Calculated properties

Ag2MnSe3S (No. 194) by r²SCAN+rVV10 => density ρ 5.92 g/cc, energy relative to competing phases 216 meV atom⁻¹, cohesive energy (E_coh) 3.16 eV atom⁻¹, DOS at the Fermi level 0.48 per eV per atom
B2O3 (Cc) by r2SCAN => density ρ 3.17 g/cc, energy relative to competing phases 51 meV atom⁻¹, cohesive energy (E_coh) 6.67 eV atom⁻¹; vs experiment: B2O3 (amorphous): density 1.85 g/cm³ (glass); B2O3 (phase not stated): cohesive energy 6.18 eV per atom
Cs2AgCu2BeF10 (No. 8) by r²SCAN+U => density ρ 4.57 g/cc, energy relative to competing phases 15 meV atom⁻¹
Mg2TeSe (P-4m2) by r²SCAN+rVV10 => density ρ 3.59 g/cc, energy relative to competing phases 32 meV atom⁻¹, cohesive energy (E_coh) 3.43 eV atom⁻¹
ScAs3Se6 (No. 2) by r²SCAN+rVV10 => density ρ 4.85 g/cc, energy relative to competing phases 83 meV atom⁻¹, cohesive energy (E_coh) 3.47 eV atom⁻¹
YVI5 (No. 13) by r²SCAN+U+rVV10 => density ρ 4.85 g/cc
Cs4NaPbNS3 (No. 2) by r2SCAN => density ρ 3.72 g/cc, energy relative to competing phases 110 meV atom⁻¹, cohesive energy (E_coh) 2.96 eV atom⁻¹
Zn10Be3Te13 (No. 146) by r²SCAN+rVV10 => density ρ 5.58 g/cc, energy relative to competing phases 7 meV atom⁻¹, cohesive energy (E_coh) 2.84 eV atom⁻¹